Computed values

* Ca-Cu-Zn compound CaCuZn3 (space group Cmcm, #63): r²SCAN interband ε_2 at 0.5 eV 119, interband ε_2 at 0.75 eV 57, interband ε_2 at 1 eV 34, interband ε_2 at 1.25 eV 23, interband ε_2 at 1.5 eV 23, interband ε_2 at 2 eV 16
* yttrium titanium carbide YTiC2 (space group P63/mmc, #194): r²SCAN interband ε_2 at 0.5 eV 11, interband ε_2 at 0.75 eV 8.0, interband ε_2 at 1 eV 6.6, interband ε_2 at 1.25 eV 6.3, interband ε_2 at 1.5 eV 11, interband ε_2 at 2 eV 7.8
* lanthanum nickel iridium silicide La2Ni3IrSi4 (space group P4mm, #99): r²SCAN interband ε_2 at 0.5 eV 85, interband ε_2 at 0.75 eV 53, interband ε_2 at 1 eV 34, interband ε_2 at 1.25 eV 21, interband ε_2 at 1.5 eV 14, interband ε_2 at 2 eV 13
* tantalum zinc nitride Ta3Zn2N (space group P4132, #213): r²SCAN interband ε_2 at 3 eV 15, interband ε_2 at 5 eV 9.2
* Sc-Pd-Ag compound Sc4Pd3Ag (space group P4/mmm, #123): r²SCAN interband ε_2 at 3 eV 6.0, interband ε_2 at 5 eV 13
* Cu-Au compound Cu5Au (space group P4/mmm, #123): r²SCAN interband ε_2 at 3 eV 6.5, interband ε_2 at 5 eV 6.2
* Nb-V-Al compound NbV2Al2 (space group C2/m, #12): r²SCAN interband ε_2 at 0.5 eV 69, interband ε_2 at 0.75 eV 57, interband ε_2 at 1 eV 45, interband ε_2 at 1.25 eV 31, interband ε_2 at 1.5 eV 30, interband ε_2 at 2 eV 23
* Ca-Zn-Ga compound Ca3Zn3Ga2 (space group Cmcm, #63): r²SCAN interband ε_2 at 0.5 eV 62, interband ε_2 at 0.75 eV 42, interband ε_2 at 1 eV 31, interband ε_2 at 1.25 eV 26, interband ε_2 at 1.5 eV 24, interband ε_2 at 2 eV 17
* Sc-Zr-Ag compound Sc3Zr2Ag3 (space group Immm, #71): r²SCAN interband ε_2 at 0.5 eV 76, interband ε_2 at 0.75 eV 52, interband ε_2 at 1 eV 29, interband ε_2 at 1.25 eV 20, interband ε_2 at 1.5 eV 25, interband ε_2 at 2 eV 15
* Y2Rh2Ga (space group C2/c): r²SCAN interband ε_2 at 0.5 eV 79, interband ε_2 at 0.75 eV 49, interband ε_2 at 1 eV 40, interband ε_2 at 1.25 eV 29, interband ε_2 at 1.5 eV 24, interband ε_2 at 2 eV 17
* Au2SbF8 (space group C2/m): r²SCAN+rVV10 interband ε_2 at 3 eV 0.10, interband ε_2 at 5 eV 1.7
* La4BiAs2Se (space group P2/m, #10): r²SCAN+rVV10 interband ε_2 at 0.5 eV 1.7, interband ε_2 at 0.75 eV 0.74, interband ε_2 at 1 eV 0.89, interband ε_2 at 1.25 eV 1.8, interband ε_2 at 1.5 eV 3.7, interband ε_2 at 2 eV 6.6
* AuIn6Ge2 (space group P-62m): r²SCAN interband ε_2 at 3 eV 10, interband ε_2 at 5 eV 2.5
* bismuth gallium selenide BiGaSe (space group P3m1, #156): r²SCAN+rVV10 interband ε_2 at 0.5 eV 0.00, interband ε_2 at 0.75 eV 0.00, interband ε_2 at 1 eV 0.00, interband ε_2 at 1.25 eV 0.18, interband ε_2 at 1.5 eV 0.40, interband ε_2 at 2 eV 2.1
* Sr-Zn-In compound Sr3ZnIn2 (space group Cmmm, #65): r²SCAN interband ε_2 at 3 eV 5.2, interband ε_2 at 5 eV 4.2
* Pd-Cu-Zn compound PdCu6Zn (space group P-6m2, #187): r²SCAN interband ε_2 at 3 eV 8.1, interband ε_2 at 5 eV 5.7
* Er-Cu-Pb compound ErCuPb (space group P63mc, #186): r²SCAN interband ε_2 at 0.5 eV 2.5, interband ε_2 at 0.75 eV 3.8, interband ε_2 at 1 eV 19, interband ε_2 at 1.25 eV 17, interband ε_2 at 1.5 eV 16, interband ε_2 at 2 eV 35
* yttrium copper oxide YCuO3 (space group P63cm, #185): r²SCAN interband ε_2 at 3 eV 2.5, interband ε_2 at 5 eV 1.8
* Sc10PdAg3 (space group P63/mmc): r²SCAN interband ε_2 at 3 eV 9.7, interband ε_2 at 5 eV 5.5
* Mg-In-Ga compound Mg4In4Ga (space group I4/mmm, #139): r²SCAN interband ε_2 at 0.5 eV 166, interband ε_2 at 0.75 eV 85, interband ε_2 at 1 eV 68, interband ε_2 at 1.25 eV 55, interband ε_2 at 1.5 eV 41, interband ε_2 at 2 eV 24
* titanium niobium tin nitride Ti3NbSn2N2 (space group P3m1, #156): r²SCAN interband ε_2 at 0.5 eV 48, interband ε_2 at 0.75 eV 42, interband ε_2 at 1 eV 31, interband ε_2 at 1.25 eV 32, interband ε_2 at 1.5 eV 24, interband ε_2 at 2 eV 16
* Mg-Ti-Mo compound MgTi2Mo (space group P4/mmm, #123): r²SCAN interband ε_2 at 3 eV 23, interband ε_2 at 5 eV 7.9
* Nb-Ru compound Nb13Ru3 (space group Amm2, #38): r²SCAN interband ε_2 at 0.5 eV 105, interband ε_2 at 0.75 eV 67, interband ε_2 at 1 eV 55, interband ε_2 at 1.25 eV 47, interband ε_2 at 1.5 eV 38, interband ε_2 at 2 eV 30
* Au-Sn-Bi compound Au2SnBi (space group Pmmn, #59): r²SCAN+rVV10 interband ε_2 at 3 eV 11, interband ε_2 at 5 eV 4.8
* lanthanum gold zinc silicide La3Au2Zn2Si4 (space group Immm, #71): r²SCAN interband ε_2 at 3 eV 15, interband ε_2 at 5 eV 8.8
* Y4PtPSe2 (space group P2/m, #10): r²SCAN interband ε_2 at 0.5 eV 46, interband ε_2 at 0.75 eV 26, interband ε_2 at 1 eV 9.9, interband ε_2 at 1.25 eV 5.8, interband ε_2 at 1.5 eV 5.1, interband ε_2 at 2 eV 3.0
* lanthanum gold arsenide La6AuAs5 (space group C2/m, #12): r²SCAN+rVV10 interband ε_2 at 0.5 eV 24, interband ε_2 at 0.75 eV 10, interband ε_2 at 1 eV 11, interband ε_2 at 1.25 eV 5.3, interband ε_2 at 1.5 eV 6.0, interband ε_2 at 2 eV 13
* Ni-Pd-Au compound NiPdAu2 (space group P4/mmm, #123): r²SCAN interband ε_2 at 3 eV 11, interband ε_2 at 5 eV 5.1
* Ba-Au-In compound Ba2AuIn (space group P4/mmm, #123): r²SCAN interband ε_2 at 0.5 eV 43, interband ε_2 at 0.75 eV 59, interband ε_2 at 1 eV 33, interband ε_2 at 1.25 eV 18, interband ε_2 at 1.5 eV 12, interband ε_2 at 2 eV 5.9
* PdPtAg2 (space group P63/mmc): r²SCAN interband ε_2 at 0.5 eV 34, interband ε_2 at 0.75 eV 23, interband ε_2 at 1 eV 25, interband ε_2 at 1.25 eV 21, interband ε_2 at 1.5 eV 19, interband ε_2 at 2 eV 14
* La5SnSb4 (space group I4/m): r²SCAN+rVV10 interband ε_2 at 3 eV 10, interband ε_2 at 5 eV 8.8
* Y-Cu-Al compound YCu2Al9 (space group I41/amd, #141): r²SCAN interband ε_2 at 0.5 eV 204, interband ε_2 at 0.75 eV 126, interband ε_2 at 1 eV 88, interband ε_2 at 1.25 eV 65, interband ε_2 at 1.5 eV 49, interband ε_2 at 2 eV 28